First-principles data

We ran r2SCAN meta-GGA on an ordered substitutional alloy with Cr occupying 1/16 of the W sites in wolfram (Im-3m, no. 229) (neutral W15Cr supercell, space group Pm-3m, uniaxial tension along [100], transverse stresses relaxed) (remark: run without spin, though a magnetic state lies lower at the highest stress) and found that its spacing of the W-W neighbours stretched most by the load at 12.5% strain in tension is 3.595 Å, its spacing of the W-W neighbours stretched most by the load at 15% strain in tension is 3.714 Å, its spacing of the W-W neighbours stretched most by the load at 17.5% strain in tension is 3.828 Å and its spacing of the W-W neighbours stretched most by the load at 20% strain in tension is 3.947 Å.